DFT results

Compound, System, Functional, Remark, Result
gas-phase reaction Al(EtCp) → Al(CH3) + cyclo[C(CH2)CHCHCHCH], -, r²SCAN-D4//PBE0-D3(BJ), not checked against measurements, reaction enthalpy at 298 K 260.4 kJ/mol
o-phase Hf0.5Zr0.5O2(100) on an amorphous SiO2 layer, Si atom (bonded to 3 O at 1.61 to 1.64 Å and 1 Si at 2.46 Å; 1.2 Å from the defect's centre; 5.5 Å into the amorphous SiO2 from the interface) at an O vacancy (charge 0; 4.6 Å into the amorphous SiO2 from the interface) in a stack, PBEsol ΔSCF on HSE06 geometries, atoms' shifts narrowly missed their lab check; one small model of the interface; the alloy is an ordered stand-in; the frozen core made Si's shifts 12% too large in test molecules, core-level Si 2p binding-energy shift (relative to the mean line inside the amorphous SiO2 without the defect) -0.32 eV; initial-state part of the Si 2p shift (relative to the mean line inside the amorphous SiO2 without the defect) 0.13 eV; final-state (screening) part of the Si 2p shift (relative to the mean line inside the amorphous SiO2 without the defect) -0.45 eV
(103)[010] symmetric tilt boundary of C11b-WSi2, -, DFT-r2SCAN, -, "radius of the largest interstitial hole, to the nearest nucleus 1.75 Å"
monoclinic hafnium dioxide, "oxygen–tin complex (O_i–Sn_Hf), net charge 0, oxygen site of coordination number 3, defect symmetry C1", RPBE at r²SCAN's lattice, -, bond length O-O (at the defect) 1.498 Å